| Crystal | Space group | Functional | Result |
|---|---|---|---|
| La-Zn-In compound La12Zn5In | #71 | r²SCAN | electrons per atom (filled shells, In 5s) 1.2; band centre from the Fermi level (filled shells, In 5s) -5.18 eV; electrons per atom (filled shells, In 5p) 2.3; band centre from the Fermi level (filled shells, In 5p) -1.15 eV |
| LaRh2In4 | Pnma | r²SCAN | electrons per atom (filled shells, La 5d) 2.3; band centre from the Fermi level (filled shells, La 5d) -2.30 eV; electrons per atom (filled shells, La 4f) 0.2; band centre from the Fermi level (filled shells, La 4f) -1.44 eV; electrons per atom (filled shells, Rh 4d) 8.5; band centre from the Fermi level (filled shells, Rh 4d) -1.99 eV |
| Sr3TeS2 | #71 | r2SCAN+rVV10 | electrons per atom (filled shells, Te 5s) 1.8; band centre from the valence band top (filled shells, Te 5s) -9.72 eV; electrons per atom (filled shells, Te 5p) 5.5; band centre from the valence band top (filled shells, Te 5p) -1.27 eV; electrons per atom (filled shells, S 3p) 5.5; band centre from the valence band top (filled shells, S 3p) -1.70 eV |
| Pd8In2Se | P4/mmm | r²SCAN | electrons per atom (filled shells, Pd 4d) 9.3; band centre from the Fermi level (filled shells, Pd 4d) -2.76 eV; electrons per atom (filled shells, In 5s) 1.1; band centre from the Fermi level (filled shells, In 5s) -6.03 eV; electrons per atom (filled shells, In 5p) 1.9; band centre from the Fermi level (filled shells, In 5p) -3.74 eV |
| Tl2Pt(IO3)6 | #148 | r²SCAN | electrons per atom (filled shells, I 5p) 2.2; band centre from the valence band top (filled shells, I 5p) -5.52 eV; electrons per atom (filled shells, O 2p) 4.8; band centre from the valence band top (filled shells, O 2p) -2.95 eV |
| Y3Ag2Ga | P4/mmm | r²SCAN | electrons per atom (filled shells, Ga 4p) 2.4; band centre from the Fermi level (filled shells, Ga 4p) -1.98 eV |
| zirconium vanadium phosphide (ZrVP) | #129 | r²SCAN | electrons per atom (filled shells, Zr 4d) 3.3; band centre from the Fermi level (filled shells, Zr 4d) -2.70 eV; electrons per atom (filled shells, V 3d) 4.1; band centre from the Fermi level (filled shells, V 3d) -2.11 eV; electrons per atom (filled shells, P 3p) 3.7; band centre from the Fermi level (filled shells, P 3p) -4.78 eV |
| SrRhTeO6 | #149 | r²SCAN | electrons per atom (filled shells, O 2p) 5.0; band centre from the valence band top (filled shells, O 2p) -3.51 eV |
| C4H10N4S2 | #14 | r2SCAN+rVV10 | electrons per atom (filled shells, S 3p) 4.3; band centre from the valence band top (filled shells, S 3p) -1.64 eV |
| terbium manganese boride (TbMnB4) | #55 | r²SCAN | electrons per atom (filled shells, Tb 5d) 2.1; band centre from the Fermi level (filled shells, Tb 5d) -4.13 eV; electrons per atom (filled shells, Mn 3d) 5.6; band centre from the Fermi level (filled shells, Mn 3d) -2.71 eV; electrons per atom (filled shells, B 2p) 2.5; band centre from the Fermi level (filled shells, B 2p) -4.48 eV |
| Hf-Fe-Zn compound Hf2FeZn | #123 | r²SCAN | electrons per atom (filled shells, Hf 5d) 3.3; band centre from the Fermi level (filled shells, Hf 5d) -2.16 eV; electrons per atom (filled shells, Fe 3d) 6.9; band centre from the Fermi level (filled shells, Fe 3d) -1.78 eV; electrons per atom (filled shells, Zn 3d) 9.9; band centre from the Fermi level (filled shells, Zn 3d) -7.34 eV |
| Ni-Zn-Sn compound Ni3Zn2Sn2 | #160 | r²SCAN | electrons per atom (filled shells, Ni 3d) 9.0; band centre from the Fermi level (filled shells, Ni 3d) -2.11 eV; electrons per atom (filled shells, Zn 3d) 10; band centre from the Fermi level (filled shells, Zn 3d) -7.71 eV; electrons per atom (filled shells, Sn 5s) 1.5; band centre from the Fermi level (filled shells, Sn 5s) -8.40 eV |